According to RPBE, a 4-atom Co cluster on TiN(111), with a full layer of O in the places of the next N (unreacted with the surface) (remark: the same calculation in r2SCAN+rVV10 missed its lab check; an idealized termination) has an energy of the heaped or upright form less the flat-lying form of -0.06 eV.
According to PBEsol, the band of the bend of OH bonded to Hf (mixed with the torsion of OH bonded to Hf; the lower in wavenumber of 2 such; one mode per cell) at the reacting site after the step Mo(CO)6 → Mo(CO)5* + CO on hydroxylated m-HfO2(-111) with 2.3 terminal and 2.3 bridging OH groups per nm² (cell covering 1.3 square nanometres) (remark: such values missed their lab check in r2SCAN+rVV10; the product may have lower forms; less sure, as it couples to atoms that were held) has a harmonic wavenumber of 720 cm-1.
At the transition-state theory on rev-vdW-DF2//r2SCAN+rVV10 level, the reaction SiMe2(nBu)(NMe2) → C8H20NSi* + H* (by C-H scission; SiMe2(nBu)(NMe2) = butyl(dimethylamino)dimethylsilane) on pristine Mo(110) (10 Pa gas pressure, 1.12 nm² cell) (remark: this method missed its lab check on sticking probabilities; assumes that the H is carried off; crowded by its periodic images) shows a log10 of the net rate per site in s⁻¹, ignoring competing reactions (150 °C) of 4.3, a log10 of the net rate per site in s⁻¹, ignoring competing reactions (250 °C) of 4.3, a log10 of the net rate per site in s⁻¹, ignoring competing reactions (350 °C) of 4.2 and a log10 of the net rate per site in s⁻¹, ignoring competing reactions (450 °C) of 3.9.
According to rev-vdW-DF2, the elementary step CHOH(ad) → CH(ad) + OH(ad) on ε-TaN(10-11) terminated by N atoms (remark: this method missed its lab check) has an activation barrier from the adsorbed reactant of 0.01 eV.
According to LDA on r2SCAN+rVV10 geometries, a free-standing HfO2 slab (parent phase: polar orthorhombic Pca21, orientation: (001), cation layers: 6) (polar axis c, 1×2 cell, with 2 × (OH⁻ added on the positive face and H⁺ added on the negative face), doped with 1 Y for Hf and 1 interstitial H per 52 Å² cell, dopants in the middle layers) (remark: not checked against measurements; includes a lasting rearrangement of the host; sensitive to the arrangement of H; its sign can depend on which middle layer the dopants took) has a change on doping in the vacuum-level step (polarization's positive face minus polarization's negative face) of -0.17 eV.
At the B2GP-PLYP-D3(BJ)//ωB97X-D3(BJ) level, Fe(CO)2⁻ formation through loss of neutral NO in DEA to gaseous Fe(CO)2(NO) (remark: not checked against measurements; a ground state's spin is unsure) shows a thermochemical threshold energy at 0 K of 0.87 eV.
At the r2SCAN+rVV10 level, the etch step (*O)(*Si)(*SiH)SiH + HCl(g) → (*Si)(*SiH)SiHCl + *OH (HCl breaking the Si-O back bond; O inserted in one of its back bonds) on (100) silicon with a 2×1 dimer reconstruction and every dimer atom singly H-terminated (computational cell spanning 1.18 nm² in the surface plane) shows a zero-point correction to the activation barrier (from the adsorbed state) of 0.06 eV, a zero-point correction to the transition-state energy (relative to the separated reactants) of 0.11 eV, a zero-point correction to the adsorption energy before reaction of 0.05 eV and a zero-point correction to the reaction energy (from the separated reactants to the product) of 0.11 eV.
At the r2SCAN level, a Zn atom (with a share of the trapped electrons; neighbours O at 1.92, 1.95 and 2.41 Å; nearest metal Ga at 2.57 Å; 1.67 Å from the defect) at an O vacancy (charge 0; the missing O was bonded to 1 In, 2 Ga and 1 Zn; nearest metals Zn at 1.7 Å, Ga at 1.8 Å, Ga at 1.9 Å, In at 2.5 Å and Zn at 3.7 Å) in low-density amorphous InGaZnO4 (5.24 g/cm³) (remark: not checked against measurements; a learned potential made the glass; with the core hole its sign may differ) shows an initial-state Zn 1s binding-energy shift (relative to its element's mean in the defect-free film) of 0.77 eV and an initial-state Zn 1s binding-energy shift (relative to the same atom without the defect) of 0.50 eV.
According to ωB97M-V//ωB97X-D3(BJ), the gas-phase dissociative electron attachment e⁻ + SiH(NHMe) → SiH⁻ + NHMe (remark: not checked against measurements) has a thermochemical threshold energy at 0 K of 3.23 eV.
According to HSE06, a Hf atom (bonded to 7 O at 2.01 to 2.24 Å; 3.0 Å into the amorphous HfO2 from the interface) in a stack of HfO2 on GaAs(110) (remark: one small model of the interface) has an intrinsic-atomic-orbital (IAO) charge of Hf (ground state) of 1.54 e.
At the r2SCAN level, rock salt GaN with Zn on 25% of the cation sites and Si on 25% of the cation sites (stress-free, one quasi-random Ga24Zn12Si12N48 cell) (remark: not checked against measurements) shows a lattice constant a of 4.203 Å.
At the B2GP-PLYP-D3(BJ)//ωB97X-D3(BJ) level, electron-induced heterolytic cleavage of gas-phase Y(NH2) into the Y cation and the NH2 anion (remark: not checked against measurements; a ground state's spin is unsure) shows a thermochemical threshold energy at 0 K of 9.79 eV.
According to scalar-relativistic Hartree-Fock, an isolated pair of neutral C and Ge atoms (lowest electronic state found, relative to the separate atoms) (remark: not checked against measurements) has an interaction energy (0.125 Å apart) of 9197.6 eV, an interaction energy (0.15 Å apart) of 6632.3 eV, an interaction energy (0.2 Å apart) of 3761.9 eV, an interaction energy (0.25 Å apart) of 2347.5 eV, an interaction energy (0.3 Å apart) of 1582.4 eV and an interaction energy (0.35 Å apart) of 1119.8 eV.
According to transition-state theory on r2SCAN+rVV10, (1-ethyl-1,4-cyclohexadiene)(ethylbenzene)ruthenium adsorbed on a full inhibitor layer of trimethoxy(propyl)silane (bound by Si(nPr)(OMe)3 → SiC6H15O3* + ½ H2; 1.9 per nm²) on pristine Ru(0001) (10 Pa gas pressure, 1.57 nm² cell) (remark: not checked against measurements; with estimated vibrations) has a log10 of the equilibrium fractional coverage by the intact molecule, ignoring reactions (250 °C) of -7.8.
At the ωB97X-D3(BJ) level, gaseous Ti(OiPr)4⁻ (doublet, anion of: tetraisopropoxotitanium (TTIP)) shows a zero-point energy of 10.655 eV.
According to PBEsol, wurtzite AlN with In on 4.17% of the cation sites and La on 4.17% of the cation sites (stress-free, one quasi-random Al44In2La2N48 cell) has a static permittivity perpendicular to c (at fixed strain) of 9.29 and a static permittivity along c (at fixed strain) of 10.99.